Simulation summary

With GFN1-xTB (tight binding), we obtain for ordered Si0.5Ge0.5 in Pmm2 ((001) plane strained biaxially by +1.5%) (remark: doubtful: the gap is so narrow that the bands may be inverted) a conduction-band effective mass of 0.25 m₀. Calculations on SrFe2HfO6 in R3 with optB88-vdW (remark: doubtful) yield a conduction-band effective mass of 6.59 m₀. With LDA, we obtain for YAlN2 in P4/mmm (remark: doubtful) a conduction-band effective mass of 0.10 m₀. Calculations on HfSi3C4 in P3m1 (at p = 15 GPa) with GFN1-xTB (tight binding) yield a conduction-band effective mass of 3.26 m₀. Calculations on gamma-copper(I) iodide ((111) plane strained biaxially by -2.25%) with LDA yield a conduction-band effective mass of 0.14 m₀. Experiment gives unstrained CuI (F-43m) an electron mass of 0.33 m_e (weighted average over directions). With PBE, we obtain for CuPt-ordered Ga0.5Al0.5As in R3m a conduction-band effective mass of 0.05 m₀. With PBE, we obtain for ordered Mg0.75Zn0.25O in Pm-3m (+2.25% shear deformation between [001] and [110]) a conduction-band effective mass of 0.26 m₀. With PBE, we obtain for ordered In0.2Ga0.6Al0.2N in P1 (P1 atomic arrangement with 80% mixed pairs) a conduction-band effective mass of 0.15 m₀. Calculations on CsRbPb2I6 in P4/mmm with PBEsol yield a conduction-band effective mass of 0.15 m₀. Calculations on ordered MoS1.5Se0.5 in P3m1 with LDA yield a conduction-band effective mass of 0.53 m₀. With LDA, we obtain for ordered YSc0.5Al0.5N2 in Pmm2 (at the lattice parameters of Y2GaAlN4) a conduction-band effective mass of 0.38 m₀. With PBE, we obtain for La2ScGaO6 in Fm-3m a conduction-band effective mass of 0.71 m₀.